Simulation summary

| Crystal | Symmetry | System | Theory | Lowest optical phonon at the zone centre (negative if imaginary) [cm⁻¹] | Mean electronic relative permittivity | Long-wavelength refractive index (mean over directions) |
|---|---|---|---|---|---|---|
| RbMgCuSe2 | P2/c | on the lattice of KMgCuSe2 | DFT-PBEsol | -51.07 | 5.118 | 2.262 |